Calculated properties

DFT-r2SCAN gives NiAuAl2 [P4/mmm] a volume-normalised absorption cross-section of a small spherical particle in water over 400–700 nm of 17 μm²/μm³ and a volume-normalised absorption cross-section of a small spherical particle in water over 700–1350 nm of 5.5 μm²/μm³. DFT-r2SCAN predicts that ZrTi2N3 [Immm, orthorhombic] has a 11 component of the elastic stiffness tensor in Voigt notation of 495 GPa, a 12 component of the elastic stiffness tensor in Voigt notation of 137 GPa, a 13 component of the elastic stiffness tensor in Voigt notation of 177 GPa, a 22 component of the elastic stiffness tensor in Voigt notation of 576 GPa, a 23 component of the elastic stiffness tensor in Voigt notation of 141 GPa and a 33 component of the elastic stiffness tensor in Voigt notation of 489 GPa. DFT-r2SCAN gives Cu13CrSi3S16 [P-43n, cubic] a modulus of elasticity in shear of 37.0 GPa, a Young's modulus E of 97.6 GPa, a Poisson coefficient of 0.32, a mass per unit volume of 4.34 g/cm3, an incompressibility K of 90.2 GPa and a universal elastic anisotropy (A_U) of 0.59. DFT-r2SCAN predicts that Sr2NiN2 [I4/mmm] has a Weiss constant θ of -236 K.